crystal & system & method & remark & result \\
\hline
Pt(111)/m-HfO2(010)/Pt(111) MIM stack & Hf atom (bonded to 5 O at 1.99 to 2.22 Å, 1 H at 2.31 Å and 1 Pt at 3.00 Å; bonded to the added H; 3.0 Å into the monoclinic HfO2(010) from the electrode's outer plane) at H on O's site (1.7 Å into the monoclinic HfO2(010) from the electrode's outer plane) in a stack & r2SCAN ΔSCF & atoms' shifts narrowly missed their lab check; one small model of the interface; the oxide's binding energies are probably too high & E_B^F(Hf 4f, solid) − E_B^V(Hf 4f, HfF4 gas) -8.97 eV \\
amorphous HfO2 and amorphous SiO2 between TiN(001) electrodes with 1.7 more O per nm² & Hf atom (bonded to 4 O at 1.95 to 2.06 Å and 1 Cl at 2.35 Å; bonded to the added Cl; 3.5 Å into the amorphous HfO2 from the electrode's outer plane) at Cl on O's site (2.4 Å into the amorphous HfO2 from the electrode's outer plane) in a stack & r2SCAN ΔSCF & atoms' shifts narrowly missed their lab check; one small model of the interface; the stack has a lower, rebuilt form; includes a wider rearrangement of the stack; a final state screened by an electron from the metal, up to 1 eV under the poorly screened one; the oxide's binding energies are probably too high & E_B^F(Hf 4f, solid) − E_B^V(Hf 4f, HfF4 gas) -8.48 eV \\
amorphous Al2O3 on bixbyite In2O3(001) & added Hf atom (bonded to 6 O at 2.04 to 2.22 Å; 3.7 Å into the bixbyite In2O3 from the interface) at Hf on In's site with added H (charge +2; 3.6 Å into the bixbyite In2O3 from the interface) in a stack & r2SCAN ΔSCF on HSE06 geometries & atoms' shifts narrowly missed their lab check; one small model of the interface & difference of the Hf 4f binding energy from that of gaseous HfF4 (the solid's counted from the valence band maximum of bixbyite In2O3, and the gas's from the vacuum level) -10.20 eV \\
metal-insulator-metal stack (amorphous HfO2, Ti3AlC(001) electrodes) & Hf atom (bonded to 1 N at 2.04 Å and 5 O at 2.06 to 2.39 Å; bonded to the added N; 2.8 Å into the amorphous HfO2 from the electrode's outer plane) at N on O's site (1.6 Å into the amorphous HfO2 from the electrode's outer plane) in a stack & r2SCAN ΔSCF & atoms' shifts narrowly missed their lab check; one small model of the interface; the stack's own moments are left out; the oxide's binding energies are probably too high & E_B^F(Hf 4f, solid) − E_B^V(Hf 4f, HfF4 gas) -8.67 eV \\